Simulation summary

formula & case & method & remark & adsorption energy of the reacted state relative to the gas-phase molecule (negative if exothermic) [eV] \\
\hline
XeF₂ on NH₂/NH-covered amorphous Si₃N₄ (4.3 and 4.3 per nm², respectively) & coverage 0.86 per nm², reacted: split into Xe (unbound) and 2 × F (on Si), 2 Xe-F bonds opened & rev-vdW-DF2//r²SCAN+rVV10 & not checked against measurements; one small patch, and a learned potential made the glass; the surface is metastable, as it has a lower form; other products may be lower & -4.79 \\